Within PET-OMat-S (machine-learned potential), Al2TeSe4 [I4/m] is found to have a bulk elastic modulus of 17 GPa.
tetragonal Ga2NiRh3 [P4/mmm, #123] was studied in PET-OMat-S (machine-learned potential), where its bulk elastic modulus equals 190 GPa.